Simulation summary

Q: What does r2SCAN shifted to the HSE06 gap give for CsKNaF3 in #11?
A: The onset of direct absorption at 1 per μm is 7.85 eV, the calculated onset above band gap is 0.14 eV, the onset of direct absorption at 10 per μm is 8.75 eV, the direct absorption at 589 nm is 0.00 per μm and the efficiency of an ideal solar cell 0.5 μm thick by direct absorption is 0.0 %.

Task: estimate the r2SCAN+rVV10 result for Rb2UPuSe6 in #225.
Answer: interband ε2 (3 eV) 5.6 and interband ε2 (5 eV) 4.5

Task: estimate the r2SCAN meta-GGA result for YMgO in #64.
Answer: volume 21.0 Å³/atom

Task: estimate the r2SCAN meta-GGA result for Cu5ZnIn2 in #123.
Answer: resistivity times mean free path along worst axis 9.78 ×10⁻¹⁶ Ω m²

Q: What does HSE06 hybrid DFT give for Li14Cu2S9 in #147?
A: The sizes of the largest moments within atomic spheres (Cu) is 0.53 μB and the sizes of the largest moments within atomic spheres (S) is 0.13 μB.

Q: What does r2SCAN meta-GGA give for Cu2AuSbSe4 in #121?
A: The states at Fermi level with spin-orbit coupling is 0.16 per eV per atom.

Q: What does r2SCAN meta-GGA give for NiRhPt2 in P4/mmm?
A: The interband ε2 (3 eV) is 12 and the interband ε2 (5 eV) is 4.8.

Q: What does r2SCAN meta-GGA give for Ti4GaAs in P4/mcc (remark: metallic, and in good metals electrons carry most of the heat)?
A: The bulk over shear modulus is 1.46, the longitudinal sound speed is 6.68 km/s, the transverse sound speed is 4.00 km/s, the mean sound speed is 4.42 km/s, the Debye temperature is 521 K and the minimum lattice thermal conductivity is 1.3 W/(m K).